Task: estimate the DFT (r2SCAN) result for RhSbTe in P2₁/c.
Answer: net magnetic moment μ 0.0 μ_B/atom

Task: estimate the r2SCAN+rVV10 result for CaMg5Sb2As2 in P-3m1.
Answer: average electron effective mass 0.37 mₑ